aqueous conversion of [Cd(NO3)2(H2O)4] (pentagonal bipyramidal, singlet, ligand bound by 3 O) to [Cd(NO3)2(H2O)3] (pentagonal bipyramidal, singlet, ligand bound by 4 O), balanced by liquid water; ligand, in any protonation state: nitrate by ωB97M-V/SMD//B3LYP-D4 with 12 explicit outer waters and a learned potential's vibrations (remark: not checked against measurements; unsure by about 10 kJ/mol) => standard Gibbs energy change at 25 °C 9.0 kJ/mol
aqueous conversion of [Sc(C2O4)(H2O)5]⁺ (capped trigonal prismatic, singlet, ligand bound by 2 carboxyl O) to [Sc(C2O4)(H2O)6]⁺ (square antiprismatic, singlet, ligand bound by 2 carboxyl O), balanced by liquid water; ligand, in any protonation state: oxalate by PBE0-D3(BJ)/SMD//B3LYP-D4 with no outer waters (remark: not checked against measurements) => standard Gibbs energy change at 25 °C 17.2 kJ/mol
aqueous conversion of [Ta(C2H4O2)(OH)3(H2O)] (octahedral, singlet, ligand bound by 2 alcohol O) to [Ta(C2H5O2)(OH)4] (octahedral, singlet, ligand bound by 1 alcohol O and 1 alcohol OH, protonated at coordinated alcohol O), balanced by liquid water; ligand, in any protonation state: ethylene glycol by ωB97M-V/SMD//B3LYP-D4 with 12 explicit outer waters and a learned potential's vibrations (remark: not checked against measurements; unsure by about 10 kJ/mol) => standard Gibbs energy change at 25 °C 17.0 kJ/mol
aqueous conversion of [Y(HO2)3(H2O)3] (roughly capped square antiprismatic, singlet, ligand bound by 3 O and 3 OH, protonated at coordinated O ×3) to [Y(HO2)3(H2O)3] (dodecahedral, singlet, ligand bound by 3 O and 2 OH, protonated at O and coordinated O ×2), ligand, in any protonation state: peroxide by LC-ωPBE-D3(BJ)/SMD//B3LYP-D4 with no outer waters (remark: not checked against measurements) => standard Gibbs energy change at 25 °C 13.2 kJ/mol
aqueous conversion of [In(C6H4N3)(H2O)6]²⁺ (pentagonal bipyramidal, singlet, ligand bound by 1 ring N) to [In(C6H5N3)(OH)(H2O)4]²⁺ (octahedral, singlet, ligand bound by 1 ring N, protonated at ring N), balanced by liquid water; ligand, in any protonation state: benzotriazole by ωB97M-V/SMD//B3LYP-D4 with no outer waters (remark: not checked against measurements) => standard Gibbs energy change at 25 °C -21.1 kJ/mol
aqueous conversion of [Mn(NO3)(OH)(H2O)4] (octahedral, sextet, ligand bound by 1 O) to [Mn(NO3)(OH)(H2O)3] (octahedral, sextet, ligand bound by 2 O), balanced by liquid water; ligand, in any protonation state: nitrate by PBE0-D3(BJ)/SMD//B3LYP-D4 with no outer waters (remark: not checked against measurements) => standard Gibbs energy change at 25 °C -5.4 kJ/mol
aqueous conversion of [CoF4(H2O)2]⁻ (octahedral, singlet) to [CoF4(H2O)]⁻ (trigonal bipyramidal, quintet), reaction balanced with liquid water by PBE0-D3(BJ)/SMD//B3LYP-D4 with no outer waters (remark: not checked against measurements) => standard Gibbs energy change at 25 °C -58.7 kJ/mol
aqueous conversion of [Si(C3H2O4)(OH)3]⁻ (trigonal bipyramidal, singlet, ligand bound by 2 carboxyl O) to [Si(C3H2O4)(OH)3]⁻ (tetrahedral, singlet, ligand bound by 1 carboxyl O), ligand, in any protonation state: malonate by r²SCAN-D4/SMD//B3LYP-D4 with no outer waters (remark: not checked against measurements) => standard Gibbs energy change at 25 °C 0.9 kJ/mol
the aqueous conversion of [In(H2PO4)2(H2O)4]⁺ (octahedral, singlet, ligand bound by 2 phosphoryl O, protonated at phosphoryl O ×4) to [In(H2PO4)2(H2O)3]⁺ (octahedral, singlet, ligand bound by 3 phosphoryl O, protonated at phosphoryl O ×4), balanced by liquid water; ligand, in any protonation state: phosphate by PBE0-D3(BJ)/SMD//B3LYP-D4 with no outer waters (remark: not checked against measurements) => standard Gibbs energy change at 25 °C 15.6 kJ/mol
aqueous conversion of [Ni(C2H2O2S)(H2O)4] (octahedral, triplet, ligand bound by 1 carboxyl O and 1 thiol S) to [Ni(C2H2O2S)(H2O)3] (trigonal bipyramidal, triplet, ligand bound by 1 carboxyl O and 1 thiol S), balanced by liquid water; ligand, in any protonation state: thioglycolate by r²SCAN-D4/SMD//B3LYP-D4 with no outer waters (remark: not checked against measurements) => standard Gibbs energy change at 25 °C 0.8 kJ/mol
the aqueous conversion of [WF6(H2O)] (capped trigonal prismatic, singlet) to [WF6(H2O)2] (dodecahedral, singlet), balanced by liquid water by PBE0-D3(BJ)/SMD//B3LYP-D4 with no outer waters (remark: not checked against measurements) => standard Gibbs energy change at 25 °C 19.6 kJ/mol
the aqueous conversion of [WO2(HPO4)(OH)2(H2O)]²⁻ (distorted octahedral, singlet, ligand bound by 1 phosphoryl O, protonated at phosphoryl O) to [WO2(PO4)(OH)(H2O)]²⁻ (octahedral, singlet, ligand bound by 2 phosphoryl O), balanced by liquid water; ligand, in any protonation state: phosphate by PBE0-D3(BJ)/SMD//B3LYP-D4 with no outer waters (remark: not checked against measurements) => standard Gibbs energy change at 25 °C -3.5 kJ/mol
aqueous conversion of [Cr(C2H7NO)(H2O)5]³⁺ (octahedral, quartet, ligand bound by 1 alcohol O, protonated at amine N) to [Cr(C2H8NO)(OH)(H2O)4]³⁺ (octahedral, quartet, ligand bound by 1 alcohol OH, protonated at amine N and coordinated alcohol O), balanced by liquid water; ligand, in any protonation state: ethanolamine by r²SCAN-D4/SMD//B3LYP-D4 with no outer waters (remark: not checked against measurements) => standard Gibbs energy change at 25 °C 4.2 kJ/mol
aqueous conversion of [In(C3H5O3)(H2O)4]²⁺ (octahedral, singlet, ligand bound by 1 alcohol OH and 1 carboxyl O, protonated at coordinated alcohol O) to [In(C3H5O3)(H2O)5]²⁺ (pentagonal bipyramidal, singlet, ligand bound by 2 carboxyl O, protonated at alcohol O), balanced by liquid water; ligand, in any protonation state: L-lactate by ωB97M-V/SMD//B3LYP-D4 with no outer waters (remark: not checked against measurements) => standard Gibbs energy change at 25 °C -1.9 kJ/mol
the aqueous conversion of [Ga(C6H4O2)(OH)(H2O)3] (octahedral, singlet, ligand bound by 2 phenolic O) to [Ga(C6H4O2)(OH)(H2O)2] (trigonal bipyramidal, singlet, ligand bound by 2 phenolic O), balanced by liquid water; ligand, in any protonation state: catecholate by LC-ωPBE-D3(BJ)/SMD//B3LYP-D4 with no outer waters (remark: not checked against measurements) => standard Gibbs energy change at 25 °C -5.2 kJ/mol
aqueous conversion of [Co(C6H4O2)(H2O)4] (octahedral, quartet, ligand bound by 2 phenolic O) to [Co(C6H5O2)(OH)(H2O)2] (trigonal bipyramidal, quartet, ligand bound by 1 phenolic O and 1 phenolic OH, protonated at coordinated phenolic O), balanced by liquid water; ligand, in any protonation state: catecholate by LC-ωPBE-D3(BJ)/SMD//B3LYP-D4 with no outer waters (remark: not checked against measurements) => standard Gibbs energy change at 25 °C 5.1 kJ/mol
aqueous conversion of [TiO(CHO2)(OH)(H2O)3] (distorted octahedral, singlet, ligand bound by 1 carboxyl O) to [TiO(CHO2)(OH)(H2O)2] (square pyramidal, singlet, ligand bound by 1 carboxyl O), balanced by liquid water; ligand, in any protonation state: formate by r²SCAN-D4/SMD//B3LYP-D4 with no outer waters (remark: not checked against measurements) => standard Gibbs energy change at 25 °C 1.7 kJ/mol
aqueous conversion of [Bi(C2H5O7P2)(OH)(H2O)4]⁻ (distorted pentagonal bipyramidal, singlet, ligand bound by 2 phosphoryl O, protonated at alcohol O and phosphoryl O) to [Bi(C2H5O7P2)(OH)(H2O)2]⁻ (octahedral, singlet, ligand bound by 1 alcohol OH and 2 phosphoryl O, protonated at coordinated alcohol O and phosphoryl O), balanced by liquid water; ligand, in any protonation state: 1-hydroxyethane-1,1-diphosphonate by ωB97M-V/SMD//B3LYP-D4 with no outer waters (remark: not checked against measurements) => standard Gibbs energy change at 25 °C 1.0 kJ/mol
aqueous conversion of [Cu(C3H3NS)(H2O)5]²⁺ (octahedral, doublet, ligand bound by 1 ring N) to [Cu(C3H3NS)(H2O)4]²⁺ (square pyramidal, doublet, ligand bound by 1 ring N), balanced by liquid water; ligand, in any protonation state: thiazole by ωB97M-V/SMD//B3LYP-D4 with 12 explicit outer waters and a learned potential's vibrations (remark: not checked against measurements; unsure by about 10 kJ/mol) => standard Gibbs energy change at 25 °C 1.0 kJ/mol
the aqueous conversion of [Zn(CH4N2S)(H2O)5]²⁺ (octahedral, singlet, ligand bound by 1 S) to [Zn(CH4N2S)(H2O)4]²⁺ (trigonal bipyramidal, singlet, ligand bound by 1 S), balanced by liquid water; ligand, in any protonation state: thiourea by r²SCAN-D4/SMD//B3LYP-D4 with no outer waters (remark: not checked against measurements) => standard Gibbs energy change at 25 °C 3.0 kJ/mol
aqueous conversion of [Co(C6H4O2)2]²⁻ (distorted tetrahedral, quartet, ligand bound by 4 phenolic O) to [Co(C6H4O2)(C6H5O2)(OH)]²⁻ (tetrahedral, quartet, ligand bound by 3 phenolic O, protonated at phenolic O), balanced by liquid water; ligand, in any protonation state: catecholate by ωB97M-V/SMD//B3LYP-D4 with no outer waters (remark: not checked against measurements) => standard Gibbs energy change at 25 °C 23.0 kJ/mol
aqueous conversion of [Cu(C2F3O2)(H2O)3] (distorted tetrahedral, singlet, ligand bound by 1 carboxyl O) to [Cu(C2F3O2)(H2O)] (linear, singlet, ligand bound by 1 carboxyl O), balanced by liquid water; ligand, in any protonation state: trifluoroacetate by LC-ωPBE-D3(BJ)/SMD//B3LYP-D4 with no outer waters (remark: not checked against measurements) => standard Gibbs energy change at 25 °C -20.5 kJ/mol
aqueous conversion of [Ba(OH)2(H2O)5] (distorted capped trigonal prismatic, singlet) to [Ba(OH)2(H2O)3] (trigonal bipyramidal, singlet), reaction balanced with liquid water by r²SCAN-D4/SMD//B3LYP-D4 with no outer waters (remark: not checked against measurements) => standard Gibbs energy change at 25 °C 18.8 kJ/mol
aqueous conversion of [In(C2H8N2)(H2O)4]³⁺ (octahedral, singlet, ligand bound by 2 amine N) to [In(C2H9N2)(OH)(H2O)4]³⁺ (octahedral, singlet, ligand bound by 1 amine N, protonated at amine N), balanced by liquid water; ligand, in any protonation state: ethylenediamine by PBE0-D3(BJ)/SMD//B3LYP-D4 with no outer waters (remark: not checked against measurements) => standard Gibbs energy change at 25 °C 12.2 kJ/mol